When the band of the O-H stretch of OH bonded to two Al (the lower in wavenumber of 2 such; one mode per cell) at the reacting site before the step O-H* + O-HfCl3* → (O)2HfCl2* + HCl (earlier: HfCl4 binds at O-H and loses Cl as HCl) on hydroxylated α-Al2O3(0001), with 15.3 bridging OH per nm² (1.4 nm² cell) is calculated with DFT-PBEsol, the ⟨d⟩ of the stretching bonds is 0.974 Å. We ran DFT-PBEsol on the band of the O-H stretch of OH bonded to Hf and Zr (one mode per cell) at the reacting site after the step Hf-O-H* + ZrCl4 → Hf-O-ZrCl3* + HCl (earlier: HfCl4 binds at O-H and loses Cl as HCl, then H2O replaces the grafted group's Cl with OH, releasing HCl (three times)) on (101) surface of α-cristobalite SiO2 with 4.9 Q³ silanols/nm² (1.6 nm² cell) (remark: the product may have lower forms) and found that its ⟨d⟩ of the stretching bonds is 0.974 Å. When the band of the antisymmetric Hf-Cl stretch of Cl bonded to Hf (2 modes per cell) at the reacting site after the step Si-H* + HfCl4 → Si-HfCl3* + HCl on (2×1)-reconstructed Si(100) surface with each dimer atom capped by a single H (1.2 nm² cell) is calculated with rev-vdW-DF2 (remark: the product may have lower forms), the ⟨d⟩ of the stretching bonds is 2.311 Å. When the band of the O-H stretch of hydrogen-bonded OH2 bonded to Ga (the 3rd highest in wavenumber of 5 such; one mode per cell) on GaN(0001) surface with 75% of the surface Ga sites terminated by OH and 25% by H2O (1.0 nm² cell) is calculated with r2SCAN+rVV10 (remark: the slab has an unscreened polarization field), the ⟨d⟩ of the stretching bonds is 1.010 Å, the interatomic force constant along the bond axis, from the Cartesian Hessian is 30.5 eV/Å² and the HB length (H...O) is 1.68 Å.